W(110)/a-Al2O3/W(110) stack with 6.2 extra O atoms per nm², W atom (bonded to 1 O at 2.04 Å and 10 W at 2.62 to 3.27 Å; bonded to the added O; 2.2 Å into the electrode from the electrode's outer plane) at interstitial O (3.3 Å into the electrode from the electrode's outer plane) in a stack / r2SCAN ΔSCF (remark: atoms' shifts narrowly missed their lab check; one small model of the interface; the stack has a lower, rebuilt form) / ΔEB(W 4f) relative to the same atom in the defect-free system: 0.19 eV
gas-phase reaction SnH3(SiMe3) → SnH2 + SiHMe3 / transition-state theory on ωB97M-V//PBE0-D3(BJ) (remark: not checked against measurements) / log10 of the high-pressure-limit rate constant in s⁻¹ at 200 °C: -0.9 / log10 of the high-pressure-limit rate constant in s⁻¹ at 300 °C: 1.6 / log10 of the high-pressure-limit rate constant in s⁻¹ at 400 °C: 3.3
threefold-coordinated Ga with a dangling bond, bonded to two As and one O, near the interface of Al2O3 on the cation-terminated In0.5Ga0.5As(001) surface, 0.5 Å into the In0.5Ga0.5As from interface 2, the lower cation-terminated (001) face of In0.5Ga0.5As against Al2O3, total charge +1, reaction: Ga-H + H in a bond of the channel → bare Ga + H2 / HISS + transition-state theory with a kT/h prefactor (remark: one path at one site in one model; the bonds that change differ from those named; not checked against measurements) / log10 of the ZPE-corrected forward rate constant in s⁻¹ at 125 °C: 1.1 / log10 of the ZPE-corrected forward rate constant in s⁻¹ at 400 °C: 6.1 / log10 of the reverse-reaction rate per second with zero-point vibrational energy correction, 125 °C: 0.9 / log10 of the reverse-reaction rate per second with zero-point vibrational energy correction, 400 °C: 6.0
isolated neutral Re–Hg diatomic system, lowest-energy state found, with respect to the isolated atoms / scalar-relativistic LDA (remark: not checked against measurements) / interatomic potential energy U(r) at r = 0.45 Å: 7861.7 eV / interatomic potential energy U(r) at r = 0.5 Å: 5476.8 eV / interatomic potential energy U(r) at r = 0.6 Å: 2808.5 eV / interatomic potential energy U(r) at r = 0.7 Å: 1556.2 eV / interatomic potential energy U(r) at r = 0.8 Å: 900.2 eV / interatomic potential energy U(r) at r = 0.9 Å: 537.7 eV
PhEt adsorbed on bare Cu(111), adsorbed without dissociation, 0.67/nm² / r2SCAN+rVV10 / q_ads (Bader, net): 0.02 e / Φ(with adsorbate) − Φ(without adsorbate): -0.72 eV
CH2C(C)O_ads on ruthenium (10-11) / RPBE//rev-vdW-DF2 (remark: the same calculation in rev-vdW-DF2 missed its lab check) / formation energy referenced to gas-phase CH4, H2O and H2: 4.03 eV
gaseous CrOCl4, name: tetrachlorooxochromium / B2GP-PLYP-D3(BJ)//ωB97X-D3(BJ) (remark: not checked against measurements; the double hybrid and the other functionals disagree) / IE_v: 8.55 eV
the reaction cyclo[CH2CH2CH2CHCHCH]* → chd* + H* on Si-terminated C49-TiSi2(021) (axes a < c < b), chd: 1,3-cyclohexadiene / harmonic transition-state theory on r2SCAN+rVV10//rev-vdW-DF2 (remark: the same calculation in rev-vdW-DF2 missed its lab check on barriers; the surface itself rearranges) / log10 of the forward rate coefficient in s⁻¹ at 200 °C: 2.2 / log10 of the forward rate coefficient in s⁻¹ at 300 °C: 4.3 / log10 of the forward rate coefficient in s⁻¹ at 400 °C: 5.9
manganese solute at the Σ11[1-10](113) symmetrical tilt grain boundary in face-centered cubic iridium, one solute per 0.86 nm² of boundary area / PBEsol (remark: only its sign in r2SCAN was checked against measurements) / Δ(2γ_int) per solute atom in the Rice-Wang model, solute at its most stable site on either fracture surface (negative = embrittling): -0.09 eV
TiN(001)/a-SiO2/TiN(001) (+1.7 O/nm²), O atom (bonded to 2 Si at 1.62 to 1.71 Å with an angle of 96°; 2.5 Å from the defect's centre; 3.8 Å into the amorphous SiO2 from the electrode's outer plane) at interstitial H (2.0 Å into the amorphous SiO2 from the electrode's outer plane) in a stack / LAK ΔSCF on r2SCAN geometries (remark: atoms' shifts narrowly missed their lab check; one small model of the interface) / ΔEB(O 1s) relative to the same atom in the defect-free system: -1.19 eV
Y-doped m-Hf0.5Zr0.5O2 (P21/c), 6.25 cat% Y, with 1.56% compensating O vacancies, polar-phase (111) in-plane lattice, ε∥ = +2%, this phase in its lowest-energy epitaxial orientation, single quasirandom Hf15Zr15Y2O63 supercell / LDA (remark: not checked against measurements) / relative energy (polar Pca2_1 film = 0): -0.8 meV per formula unit
W(110) with adsorbed SiH3Cl and no other surface species or termination layer, coverage 0.88 per nm², reacted: split into SiH3 (on W) and Cl (on W), 1 Si-Cl bond opened / vdW-DF2 (remark: the same calculation in r2SCAN+rVV10 missed its lab check; other products may be lower) / reactive chemisorption energy, gas-phase reference (negative = exothermic): -2.23 eV
chlorine substituted for silicon at the (103)[010] symmetrical tilt grain boundary in C11b-structured MoSi2, most stable solute configuration, Γ = 1/0.99 atoms/nm² / r2SCAN / distance from the Cl solute to the nearest Mo atom: 2.48 Å / distance from the Cl solute to the nearest Si atom: 2.54 Å / net Bader charge of the Cl solute: -0.75 e / atomic volume of the Cl solute (Voronoi): 14.6 Å³
isolated neutral Al–Pt diatomic system, lowest-energy electronic solution found, classical scattering integral over the repulsive part of the pair potential, energy as ECM / scalar-relativistic MP2 (remark: not checked against measurements) / diffusion cross section at 100 eV: 3.89 Å² / diffusion cross section at 300 eV: 2.43 Å²
polar orthorhombic (Pca21) Hf0.5Zr0.5O2 with Ca on 6.25% of the cation sites and compensating vacancies on 3.12% of the O sites, (001) film, in-plane biaxial strain -2%, a single quasi-random Hf15Zr15Ca2O62 configuration / r2SCAN+rVV10 / average dynamical charge of Ca, Born (transverse): 2.56 e / average dynamical charge of Hf, Born (transverse): 5.18 e / average dynamical charge of Zr, Born (transverse): 5.28 e / average dynamical charge of O, Born (transverse): -2.61 e
OH-terminated amorphous SiO2 (4.1 OH nm⁻²), tetrakis(dimethylamido)molybdenum adsorbed on a full inhibitor layer of acetic acid (bound by AcOH + OH* → C2H3O2* + H2O; 3.4 per nm²), supercell area of 1.45 nm² / optB88-vdW//r2SCAN+rVV10 (remark: not checked against measurements; one patch of a glass that a learned potential made; the slab has a lower form) / adsorption energy for molecular (undissociated) adsorption, negative if favourable: -1.01 eV